Calculated properties

Formula, Symmetry, System, Theory, Remark, Result
CoCu2Al4, -, "thin film exposing the (100) face, thickness ≈ 12 Å, indices referred to the ordered cell, Sn substituted for the outermost Al", HSE06, -, vacuum work function 4.17 eV
BaRu2Ge2, "Fddd, orthorhombic", -, PBEsol, -, volume 21.0 Å3/atom
CuMoO4-III, -, "Cd_Cu, 1/4 substitution", optPBE-vdW, not the ground state, total magnetic moment per cell 2.999 Bohr magnetons; max. atomic spin moment ms 0.594 Bohr magnetons
TiMoC(110) surface, "I41md, tetragonal", 7.5 Å thin film, PBEsol, -, surface energy per unit area 3.12 J/m2